Mg3TaPd4 in P4/mmm, Hf_{Ta}, 1 out of 4 / r2SCAN+D3(BJ)-ATM (remark: doubtful: it includes the strain energy of another functional's geometry) / substitution energy -0.75 eV
TiAuAl in F-43m / r2SCAN meta-GGA / arithmetic mean of the Voigt and Reuss shear moduli 61.49 GPa / Young's modulus (Voigt–Reuss–Hill average) 159.5 GPa / stiffness matrix element C11 189.1 GPa / stiffness matrix element C12 101.7 GPa / stiffness matrix element C44 77.30 GPa / VRH Poisson's ratio 0.297
CoAgCu5 in R3m / EAM (force field) (remark: without LO-TO splitting) / highest optical phonon frequency at Γ 278 cm^-1
PtSe2Br2 in C2/m, sheet, 3 layers / DFT-LDA / electron affinity (EA) 5.36 eV
CaMn2Sb2(11-20) in P-3m1, 6.3 Å thick / DFT-LDA (remark: not the ground state) / N(E) within ~0.2 eV of EF 0.722 states/eV per atom / degree of spin polarisation around EF -7.87 % / maximum atom-resolved spin moment 3.110 Bohr magnetons
MnFe2F8 in I-42m / r2SCAN meta-GGA (remark: not the ground state) / lattice parameter a 4.699 Å / c 11.42 Å / theoretical density 4.195 g/cc / nearest-neighbor distance averaged over all atoms 1.928 Å / min. internuclear distance 1.871 Å
CuBiO3, (100) film, about 10 Å thick (on the ordered crystal's own axes), with P for the outermost Bi / HSE06 hybrid DFT (remark: doubtful) / E_vac − E_VBM 6.95 eV
Sr3AlGaAs4 in Cm / DFT-LDA (remark: doubtful: it includes the strain energy of another functional's geometry) / ΔHf -0.96 eV/atom
AgTl2I3 in R-3, Te_{I} (1-fold site), 1 out of 18 / MACE-MPA-0 (machine-learned potential) / substitution energy 1.45 eV
Ta3PdPt2 in P4/mmm / PET-MAD-S 1.6 (machine-learned potential) / stiffness matrix element C44 118.8 GPa / VRH Poisson's ratio 0.303 / polycrystalline longitudinal sound velocity 4.504 km s⁻¹ / shear sound speed (polycrystalline) 2.393 km s⁻¹ / θD from elastic constants 315.0 K
Cd4Hg3Te7 in C2, Se substituting for Te (site 5 of 7), 1 in 14 / PET-OMat-S+D3(BJ) (machine-learned potential) / substitution energy -0.34 eV
MnSnS4, neutral V_{Sn} in a sheet, 36-atom simulation cell, with respect to the elemental phases / r2SCAN meta-GGA / formation energy 3.02 eV
ordered Si0.5Sn0.5(100) in Pmna, H-capped slab of thickness 6.3 Å / r2SCAN meta-GGA / nucleus-to-nucleus film thickness excluding hydrogen atoms 4.460 Å / d_min (non-H atoms only) 2.360 Å
Fe8N in I4/mmm / r2SCAN+SOC / net magnetic moment μ 2.28 Bohr magnetons per atom [experimental value: saturation moment per atom 2.09 μB (α'')]
fergusonite YNbO4 in C2/c, Pd substituting for Nb, 1 in 8 / r2SCAN+D3(BJ) / net magnetic moment of the simulation cell (spin only) 1 Bohr magnetons / maximum atom-resolved spin moment 0.313 Bohr magnetons
NiCu11Sn4 in Pmm2, neutral Sn_{Cu} (site 1 of 6), 32-atom simulation cell, with respect to the elemental phases / PET-OMat-S (machine-learned potential) / formation energy 1.22 eV